Calculated properties

With r²SCAN, we obtain for the CaV<sub>4</sub>O<sub>6</sub>(130) surface in Cmcm, #63 (terminated by a half-occupied layer of CaO over O) a scalar surface stress ½ Tr f (positive if tensile) of 2.2 N/m.